Calculations on the cleavage of the Si–O bond in the borosilicate glass model cluster Si(OH)3-OB(OH)2 by aqueous HF (plus 3 explicit H2O, etchant conc. 1 M, proceeding associatively) with B3LYP-D4/C-PCM (remark: this method missed its lab check) yield a free energy rise between the two structures that determine the ωB97M-V barrier (25 °C) of 56.0 kJ mol⁻¹. With B3LYP-D4/C-PCM, we obtain for the aqueous cleavage of the Si-O bond of Si(OH)3-OAs(OH)2 (a cluster model of arsenic-doped oxide) by F⁻ (plus 3 explicit H2O, etchant conc. 1 M, proceeding associatively) (remark: this method missed its lab check) a free energy rise between the two structures that determine the ωB97M-V barrier (25 °C) of 50.1 kJ mol⁻¹. Calculations on the attack by the O atom of aqueous NH2OH on Ga2O3 (modeled by the Ga(OH)2(H2O)-OGa(OH)2(H2O) cluster) with rupture of the Ga–O bond (with 3 extra explicit water molecules and 1 M etchant, route where the new group first attaches to the metal) with B3LYP-D4/C-PCM (remark: this method missed its lab check; the metal has fewer neighbors than in many solids, so may react far more easily than its film; the metal may hold too few waters; ωB97M-V's barriers on metals are below measured ones; forms with a further bridge, which can be much lower, were left out) yield a free energy rise between the two structures that determine the ωB97M-V barrier (25 °C) of 25.5 kJ mol⁻¹. Calculations on the Ge–O bond-breaking reaction Ge(OH)3-OSiH3 + F⁻ in water (SiGe oxide cluster model) (plus 3 explicit H2O, etchant conc. 1 M, proceeding associatively) with B3LYP-D4/C-PCM (remark: this method missed its lab check) yield a free energy rise between the two structures that determine the ωB97M-V barrier (25 °C) of 55.7 kJ mol⁻¹.